First-principles data

- triclinic C$_{18}$H$_{10}$Cl$_{2}$O$_{2}$S$_{2}$ (space group P$\bar{1}$, No. 2), uniaxial strain ε = -0.75% along [100]: rVV10 (remark: doubtful) conduction-band effective mass 5.49 mₑ
- monoclinic Ga$_{2}$Al$_{2}$NP$_{3}$ (space group Cm, No. 8), +1% isotropic strain within the (100) plane: PBEsol conduction-band effective mass 0.33 mₑ
- rhombohedral LiAuF$_{2}$ (space group R$\bar{3}$m, No. 166): r2SCAN+D3(BJ) conduction-band effective mass 1.10 mₑ
- orthorhombic Cu$_{2}$BiSbS$_{2}$F$_{4}$ (space group Amm2, No. 38): vdW-DF3-opt1 conduction-band effective mass 0.48 mₑ